DFT results

At the harmonic transition-state theory on rev-vdW-DF2 level, CH$_3$(ad) → CH$_2$(ad) + H(ad) on β-Mo$_2$N(001) (Mo/N-terminated) (remark: this method missed its lab check on barriers) shows a log10(k$_1$/s⁻¹), forward step, T = 200 °C of 7.4, a log10(k$_1$/s⁻¹), forward step, T = 300 °C of 8.4, a log10(k$_1$/s⁻¹), forward step, T = 400 °C of 9.1 and a base-10 logarithm of the per-site reverse rate constant in s⁻¹ at 300 °C and unit coverages of 4.9. According to harmonic transition-state theory on r²SCAN+rVV10//rev-vdW-DF2, the reaction CH3O* → HCHO* + H* on Rh(111) (remark: the same calculation in rev-vdW-DF2 missed its lab check on barriers; the slab's lower magnetic state isn't used) has a log10(k$_1$/s⁻¹), forward step, T = 200 °C of 8.2, a log10(k$_1$/s⁻¹), forward step, T = 300 °C of 9.0, a log10(k$_1$/s⁻¹), forward step, T = 400 °C of 9.5 and a base-10 logarithm of the per-site reverse rate constant in s⁻¹ at 300 °C and unit coverages of 6.6. At the harmonic transition-state theory on RPBE//rev-vdW-DF2 level, the reaction Ta(C2H5)Br4* → Ta(C2H4)Br4* + H* on Al-terminated Al3Ta(110) (remark: the barrier may be too low, as DFT didn't follow the whole path) shows a log10(k$_1$/s⁻¹), forward step, T = 200 °C of 5.8, a log10(k$_1$/s⁻¹), forward step, T = 300 °C of 7.0, a log10(k$_1$/s⁻¹), forward step, T = 400 °C of 7.8 and a base-10 logarithm of the per-site reverse rate constant in s⁻¹ at 300 °C and unit coverages of 11.3. At the harmonic transition-state theory on rev-vdW-DF2 level, the reaction CNH* → CN* + H* on Si-terminated Mo5Si3(110) (remark: this method missed its lab check on barriers) shows a log10(k$_1$/s⁻¹), forward step, T = 200 °C of 6.6, a log10(k$_1$/s⁻¹), forward step, T = 300 °C of 7.7, a log10(k$_1$/s⁻¹), forward step, T = 400 °C of 8.5 and a base-10 logarithm of the per-site reverse rate constant in s⁻¹ at 300 °C and unit coverages of 3.1. According to harmonic transition-state theory on optB88-vdW//rev-vdW-DF2, the Ir(111) surface reaction step Zn(C$_2$H$_5$)$_2$(s) + IrF$_6$(s) → Zn(C$_2$H$_5$)$_2$F(s) + IrF$_5$(s), with (s) denoting an adsorbed surface species (remark: the same calculation in rev-vdW-DF2 missed its lab check on barriers; the path may rise further; only an estimate, as no saddle converged; a reactant or product has no intact minimum) has a log10 of the forward reaction rate per site in s⁻¹ at unit coverages and 200 °C of 7.0, a log10 of the forward reaction rate per site in s⁻¹ at unit coverages and 300 °C of 8.0 and a log10 of the forward reaction rate per site in s⁻¹ at unit coverages and 400 °C of 8.7. According to harmonic transition-state theory on optB88-vdW//rev-vdW-DF2, MoCl$_5$* dissociation to MoCl$_4$* + Cl* on Si/Mo(110) with 10.7 Si atoms/nm² (1.12 nm² surface supercell) (remark: the same calculation in rev-vdW-DF2 missed its lab check on clean surfaces' barriers; an adsorbed state may be short-lived; it may split as it lands; no saddle, as the path falls straight to the products; may be too fast, as any rise to the separated fragments isn't counted) has a log10(k$_1$/s⁻¹), forward step, T = 200 °C of 11.5, a log10(k$_1$/s⁻¹), forward step, T = 300 °C of 11.6 and a log10(k$_1$/s⁻¹), forward step, T = 400 °C of 11.6. At the harmonic transition-state theory on RPBE//rev-vdW-DF2 level, the reaction Ru(chd)(CO)3* + O* → Ru(cyclo[CH2CHCHCHCHCH])(CO)3* + OH* on Ru(0001) precovered with 5.0 O per nm² (1.59 nm² cell, chd: 1,3-cyclohexadiene) (remark: may be too fast, as any rise to the separated fragments isn't counted) shows a log10 of the forward reaction rate per site in s⁻¹ at unit coverages and 200 °C of 1.6, a log10 of the forward reaction rate per site in s⁻¹ at unit coverages and 300 °C of 3.8 and a log10 of the forward reaction rate per site in s⁻¹ at unit coverages and 400 °C of 5.4. At the harmonic transition-state theory on r²SCAN+rVV10//rev-vdW-DF2 level, the surface reaction Al(CH$_3$CH(CH$_2$)CH$_3$)F$_2$(ads) → Al(CH$_3$CH(CH$_2$)CH$_3$)F(ads) + F(ads) on NiAl(110) with Al/Ni termination (remark: the same calculation in rev-vdW-DF2 missed its lab check on barriers; no saddle was found on the path) shows a log10(k$_1$/s⁻¹), forward step, T = 200 °C of 5.2, a log10(k$_1$/s⁻¹), forward step, T = 300 °C of 6.8, a log10(k$_1$/s⁻¹), forward step, T = 400 °C of 8.0, a base-10 logarithm of the per-site reverse rate constant in s⁻¹ at 300 °C and unit coverages of 13.1 and a log10 of the reactive sticking probability at 300 °C of 0.0. At the harmonic transition-state theory on RPBE//rev-vdW-DF2 level, the reaction TiI4* + SiI3* → TiI3* + SiI4* on Si-terminated TiSi(210) (axes b < c < a) (remark: an adsorbate has partly split; close to its periodic image, so may depend on the cell's size; a lower path, on which other bonds change too, may exist; a much lower path may exist) shows a log10 of the forward reaction rate per site in s⁻¹ at unit coverages and 200 °C of -8.9, a log10 of the forward reaction rate per site in s⁻¹ at unit coverages and 300 °C of -5.3, a log10 of the forward reaction rate per site in s⁻¹ at unit coverages and 400 °C of -2.7 and a base-10 logarithm of the per-site reverse rate constant in s⁻¹ at 300 °C and unit coverages of -3.9. According to harmonic transition-state theory on r²SCAN+rVV10//rev-vdW-DF2, the CH$_3$N(CH)CHCN(CH$_2$)CH$_3$ + O → CH$_3$N(C)CHCN(CH$_2$)CH$_3$ + OH reaction with all species adsorbed on Co(0001) (remark: the same calculation in rev-vdW-DF2 missed its lab check on barriers; its magnetic state may differ from rev-vdW-DF2's; close to its periodic image, so may depend on the cell's size) has a log10 of the forward reaction rate per site in s⁻¹ at unit coverages and 200 °C of 0.9, a log10 of the forward reaction rate per site in s⁻¹ at unit coverages and 300 °C of 3.0, a log10 of the forward reaction rate per site in s⁻¹ at unit coverages and 400 °C of 4.6 and a base-10 logarithm of the per-site reverse rate constant in s⁻¹ at 300 °C and unit coverages of 1.3. At the harmonic transition-state theory on optB88-vdW//rev-vdW-DF2 level, the elementary step RuH(PF$_3$)* → Ru(PF$_3$)* + H* on the Ru/Si-terminated (110) surface of RuSi in the CsCl structure type (remark: the same calculation in rev-vdW-DF2 missed its lab check on barriers) shows a log10(k$_1$/s⁻¹), forward step, T = 200 °C of 7.5, a log10(k$_1$/s⁻¹), forward step, T = 300 °C of 8.5, a log10(k$_1$/s⁻¹), forward step, T = 400 °C of 9.3 and a base-10 logarithm of the per-site reverse rate constant in s⁻¹ at 300 °C and unit coverages of 12.2. At the harmonic transition-state theory on r²SCAN+rVV10//rev-vdW-DF2 level, the reaction CCC* → C2* + C* on Si-terminated ZrSi2(021) (axes c < a < b) (remark: the same calculation in rev-vdW-DF2 missed its lab check on barriers; the surface itself rearranges) shows a log10(k$_1$/s⁻¹), forward step, T = 200 °C of -2.3, a log10(k$_1$/s⁻¹), forward step, T = 300 °C of 0.4, a log10(k$_1$/s⁻¹), forward step, T = 400 °C of 2.3 and a base-10 logarithm of the per-site reverse rate constant in s⁻¹ at 300 °C and unit coverages of -1.9. At the harmonic transition-state theory on optB88-vdW//rev-vdW-DF2 level, the reaction between surface-bound AlBr and H that leaves Al and HBr adsorbed on the (110) plane of tungsten (remark: the same calculation in rev-vdW-DF2 missed its lab check on barriers; probably too high; no saddle, and the path may rise further) shows a log10 of the forward reaction rate per site in s⁻¹ at unit coverages and 200 °C of -9.4, a log10 of the forward reaction rate per site in s⁻¹ at unit coverages and 300 °C of -5.2, a log10 of the forward reaction rate per site in s⁻¹ at unit coverages and 400 °C of -2.2 and a base-10 logarithm of the per-site reverse rate constant in s⁻¹ at 300 °C and unit coverages of 13.1. At the harmonic transition-state theory on RPBE//rev-vdW-DF2 level, the step Ni(CH$_3$CH(CH$_3$)NC(CH$_2$)NCH(CH$_3$)CH$_3$)* → Ni* + CH$_3$CH(CH$_3$)NC(CH$_2$)NCH(CH$_3$)CH$_3$* on the (111) face of NiSi, Ni/Si-terminated shows a log10(k$_1$/s⁻¹), forward step, T = 200 °C of 6.2, a log10(k$_1$/s⁻¹), forward step, T = 300 °C of 7.4, a log10(k$_1$/s⁻¹), forward step, T = 400 °C of 8.2 and a base-10 logarithm of the per-site reverse rate constant in s⁻¹ at 300 °C and unit coverages of 8.6. At the harmonic transition-state theory on rev-vdW-DF2 level, SiCl$_2$I$_2$* → SiClI$_2$* + Cl* on the Si-terminated NiSi$_2$(111) surface (remark: this method missed its lab check on barriers; a lower path, on which other bonds change too, may exist) shows a log10(k$_1$/s⁻¹), forward step, T = 200 °C of 5.4, a log10(k$_1$/s⁻¹), forward step, T = 300 °C of 6.8, a log10(k$_1$/s⁻¹), forward step, T = 400 °C of 7.8, a base-10 logarithm of the per-site reverse rate constant in s⁻¹ at 300 °C and unit coverages of -3.8 and a log10 of the reactive sticking probability at 300 °C of -5.7. According to harmonic transition-state theory on r²SCAN+rVV10//rev-vdW-DF2, SiClN(C(CH$_3$)(NCH$_3$))(CH$_3$)* → SiN(C(CH$_3$)(NCH$_3$))(CH$_3$)* + Cl* on Si-terminated RhSi(011) (MnP-type, b < a < c) (remark: the same calculation in rev-vdW-DF2 missed its lab check on barriers; the saddle has no imaginary mode on a rigid slab) has a log10(k$_1$/s⁻¹), forward step, T = 200 °C of 8.9, a log10(k$_1$/s⁻¹), forward step, T = 300 °C of 9.5, a log10(k$_1$/s⁻¹), forward step, T = 400 °C of 9.9 and a base-10 logarithm of the per-site reverse rate constant in s⁻¹ at 300 °C and unit coverages of 9.0. At the harmonic transition-state theory on optB88-vdW//rev-vdW-DF2 level, the surface reaction Al(CH$_3$CH(CH$_2$)CH$_3$)[MeC(NMe)2]* → Al(CH$_3$CH(CH$_2$)CH$_3$)* + MeC(NMe)2* on CoAl(110) terminated by Al and Co (Me-amd: N,N'-dimethylacetamidinate) (remark: the same calculation in rev-vdW-DF2 missed its lab check on barriers) shows a log10(k$_1$/s⁻¹), forward step, T = 200 °C of 8.9, a log10(k$_1$/s⁻¹), forward step, T = 300 °C of 9.4, a log10(k$_1$/s⁻¹), forward step, T = 400 °C of 9.7 and a base-10 logarithm of the per-site reverse rate constant in s⁻¹ at 300 °C and unit coverages of 9.5. At the harmonic transition-state theory on RPBE//rev-vdW-DF2 level, the reaction Ta(N(CH3)2)4* → Ta(N(CH3)2)3* + N(CH3)2* on N-terminated ε-TaN(10-11) shows a log10(k$_1$/s⁻¹), forward step, T = 200 °C of 13.0, a log10(k$_1$/s⁻¹), forward step, T = 300 °C of 13.1, a log10(k$_1$/s⁻¹), forward step, T = 400 °C of 13.1 and a base-10 logarithm of the per-site reverse rate constant in s⁻¹ at 300 °C and unit coverages of -5.9. According to harmonic transition-state theory on optB88-vdW//rev-vdW-DF2, dissociation of adsorbed CH$_3$OH into adsorbed CH$_2$OH and an adsorbed H atom on Ni-terminated δ-Ni$_2$Si(100) (axes b < a < c) (remark: the same calculation in rev-vdW-DF2 missed its lab check on barriers) has a log10(k$_1$/s⁻¹), forward step, T = 200 °C of 2.3, a log10(k$_1$/s⁻¹), forward step, T = 300 °C of 4.0, a log10(k$_1$/s⁻¹), forward step, T = 400 °C of 5.2, a base-10 logarithm of the per-site reverse rate constant in s⁻¹ at 300 °C and unit coverages of 8.7 and a log10 of the reactive sticking probability at 300 °C of -5.0. According to harmonic transition-state theory on optB88-vdW//rev-vdW-DF2, the reaction Al(Me-amd)I2* → Al(Me-amd)I* + I* on Al-terminated θ-CuAl2(001) (Me-amd: N,N'-dimethylacetamidinate) (remark: the same calculation in rev-vdW-DF2 missed its lab check on barriers) has a log10(k$_1$/s⁻¹), forward step, T = 200 °C of 11.6, a log10(k$_1$/s⁻¹), forward step, T = 300 °C of 11.8, a log10(k$_1$/s⁻¹), forward step, T = 400 °C of 11.9, a base-10 logarithm of the per-site reverse rate constant in s⁻¹ at 300 °C and unit coverages of 10.3 and a log10 of the reactive sticking probability at 300 °C of 0.0. According to harmonic transition-state theory on r²SCAN+rVV10//rev-vdW-DF2, the reaction CCHCHO* → CCHCO* + H* on Cu(111) (remark: the same calculation in rev-vdW-DF2 missed its lab check on barriers) has a log10(k$_1$/s⁻¹), forward step, T = 200 °C of 3.3, a log10(k$_1$/s⁻¹), forward step, T = 300 °C of 5.0, a log10(k$_1$/s⁻¹), forward step, T = 400 °C of 6.3 and a base-10 logarithm of the per-site reverse rate constant in s⁻¹ at 300 °C and unit coverages of 10.2. At the harmonic transition-state theory on r²SCAN+rVV10//rev-vdW-DF2 level, NbH$_2$* → NbH* + H* on the Si-terminated NbSi$_2$(10$\bar{1}$2) surface (remark: the same calculation in rev-vdW-DF2 missed its lab check on barriers; the surface itself rearranges) shows a log10(k$_1$/s⁻¹), forward step, T = 200 °C of 8.3, a log10(k$_1$/s⁻¹), forward step, T = 300 °C of 9.1, a log10(k$_1$/s⁻¹), forward step, T = 400 °C of 9.7 and a base-10 logarithm of the per-site reverse rate constant in s⁻¹ at 300 °C and unit coverages of 9.2. According to harmonic transition-state theory on optB88-vdW//rev-vdW-DF2, the reaction NH2N* → NHN* + H* on Hf/N-terminated HfN(100) (remark: the same calculation in rev-vdW-DF2 missed its lab check on barriers; the program warned about an electronic state) has a log10(k$_1$/s⁻¹), forward step, T = 200 °C of 7.3, a log10(k$_1$/s⁻¹), forward step, T = 300 °C of 8.3, a log10(k$_1$/s⁻¹), forward step, T = 400 °C of 9.1 and a base-10 logarithm of the per-site reverse rate constant in s⁻¹ at 300 °C and unit coverages of 0.7. At the harmonic transition-state theory on rev-vdW-DF2 level, the reaction Ti(N(CH3)2)3(NH3)(Cp)* → Ti(N(CH3)2)3(Cp)* + NH3* on N/Ti-terminated TiN(100) (remark: this method missed its lab check on barriers; only an estimate, as no saddle converged) shows a log10(k$_1$/s⁻¹), forward step, T = 200 °C of 9.6, a log10(k$_1$/s⁻¹), forward step, T = 300 °C of 10.1, a log10(k$_1$/s⁻¹), forward step, T = 400 °C of 10.5 and a base-10 logarithm of the per-site reverse rate constant in s⁻¹ at 300 °C and unit coverages of 6.2.